NH₃ adsorbed on a (110) molybdenum surface already carrying 2.3 acetylacetonate groups per square nanometer, 1.75 nm² cell, acac: acetylacetonate | RPBE//rev-vdW-DF2 (remark: the same calculation in rev-vdW-DF2 missed its lab check on clean surfaces; the layer has a lower arrangement that the search missed; the clean surface's cell may differ in width) | E_ads − E_ads(clean surface), positive if weaker 0.26 eV
atomic I on Cp-precovered Rh(111) (1.9 Cp/nm²), 1.57 nm² cell | r²SCAN+rVV10//rev-vdW-DF2 (remark: the same calculation in rev-vdW-DF2 missed its lab check on clean surfaces; the slab's lower magnetic state isn't used; the clean surface's cell may differ in width) | E_ads − E_ads(clean surface), positive if weaker 0.07 eV